Within r2SCAN, AgSnF₅·H₂O [No. 7] is found to have a volume per atom of 12 Å3/atom.

Within r²SCAN+U, Mn₃SiO₈ [No. 10] is found to have a volume per atom of 9 Å3/atom.

Within r²SCAN+rVV10, SnAuBO₄ [No. 1] is found to have a volume per atom of 12 Å3/atom.

SnZnTl₂Te₄ [No. 121] was studied in r²SCAN+rVV10, where its volume per atom equals 32 Å3/atom.

Within r2SCAN, AuCu₂Ge [No. 11] is found to have a volume per atom of 15 Å3/atom.

MnYGeO₅ [No. 15] was studied in r2SCAN, where its volume per atom equals 12 Å3/atom.

Ni₄FeGeTe₂ [No. 160] was studied in r2SCAN, where its volume per atom equals 17 Å3/atom.

AlGa₂Fe [No. 31] was studied in r2SCAN, where its volume per atom equals 15 Å3/atom.

Zn2ZrS4 [Cm] was studied in r²SCAN+rVV10, where its volume per atom equals 21 Å3/atom.

Within r²SCAN+U+rVV10, V2OCl4 [P42/mmc] is found to have a volume per atom of 22 Å3/atom.

Within r2SCAN, V₂Ti₆MgLi₃N₁₂ [No. 2] is found to have a volume per atom of 9 Å3/atom.

Ni2CuC2 [P-3m1] was studied in r2SCAN, where its volume per atom equals 10 Å3/atom.

Tc₂NbSb [No. 225] was studied in r2SCAN, where its volume per atom equals 16 Å3/atom.

TiIn₂CaO₆ [No. 146] was studied in r2SCAN, where its volume per atom equals 12 Å3/atom.

Within r²SCAN+rVV10, CuPt₄Sb₃ [No. 194] is found to have a volume per atom of 19 Å3/atom.

AsF₆B [No. 4] was studied in r²SCAN+rVV10, where its volume per atom equals 14 Å3/atom.

Within HSE06, Li6ZnV3O3H6F23 [R3] is found to have a volume per atom of 26 Å3/atom.

TiBa₂SiO₆ [No. 166] was studied in r2SCAN, where its volume per atom equals 12 Å3/atom.

Within r²SCAN+rVV10, ScSb3S6 [P4/mmm] is found to have a volume per atom of 22 Å3/atom.

Within r²SCAN+rVV10, Zr₂S₅ [No. 11] is found to have a volume per atom of 22 Å3/atom.

AlSiTe₃ [No. 162] was studied in r²SCAN+rVV10, where its volume per atom equals 29 Å3/atom.

Within r2SCAN, Al₂PdBaO₅ [No. 40] is found to have a volume per atom of 15 Å3/atom.

Within r2SCAN, Sc₃B [No. 187] is found to have a volume per atom of 19 Å3/atom.

Y2MgO4 [P63/mmc] was studied in r2SCAN, where its volume per atom equals 13 Å3/atom.